Calculated properties

Y3FeAl3Si2 (P-62m) by r²SCAN -> largest atomic moment 2.17 μB, magnetisation 0.00 T, size of the spin polarisation at Fermi level 0.00 %, lead of parallel spins over the best other order -225 meV per magnetic atom